DFT results

Compound, Symmetry, Functional, D(E_F) [per eV per atom]
Ca2AgSi3, "Fddd, orthorhombic", DFT (r2SCAN), 0.17
Nb5V5Si6, "Pm, monoclinic", DFT (r2SCAN), 0.60
Ni3Cu2Ge2, "R-3m, rhombohedral", DFT (r2SCAN), 0.44
SrCu3Au2, "P6/mmm, hexagonal", DFT (r2SCAN), 0.37